Calculated properties

Within DD-PBE0 on HSE06 geometries, a defect pair of Si incorporated on the Ga sublattice and O incorporated on the As sublattice in zinc blende gallium arsenide (charge +1, spin 1/2, about C1 symmetry, nucleus: As with 4 Ga at 2.44 to 2.46 Å, 2.46 Å from the atom with the most spin) (remark: this charge is never the stable one; the isotropic part lacks core polarization) is found to have a ⁷⁵As isotropic hyperfine coupling constant a_iso of 69.3 MHz and an axial hyperfine interaction parameter b for ⁷⁵As (where A∥ = a + 2b) of 15.4 MHz.
Within PBEsol on HSE06 geometries, a defect pair of B incorporated on the C sublattice and As incorporated on the Si sublattice in 4H-silicon carbide (4H polytype, charge +1, spin 1/2, on the quasi-cubic site of C and the quasi-cubic site of Si, about C1 symmetry, nucleus: As with 3 C at 1.93 Å and 1 B at 1.94 Å, part of the defect, 1.94 Å from the atom with the most spin) (remark: probably depends on the cell's size; the isotropic part lacks core polarization; in a test radical the isotropic part was over 25% off the all-electron value) is found to have a ⁷⁵As isotropic hyperfine coupling constant a_iso of -28.4 MHz and an axial hyperfine interaction parameter b for ⁷⁵As (where A∥ = a + 2b) of -1.04 MHz.
As on N's site next to Li on Ga's site in wurtzite GaN [P63mc] (charge -1, spin 1/2, about C3v symmetry, nucleus: As with 3 Ga at 2.30 Å and 1 Li at 2.39 Å, part of the defect and with the most spin) was studied in DD-PBE0 on HSE06 geometries (remark: the isotropic part lacks core polarization), where its ⁷⁵As isotropic hyperfine coupling constant a_iso equals 610 MHz and its axial hyperfine interaction parameter b for ⁷⁵As (where A∥ = a + 2b) equals 178 MHz.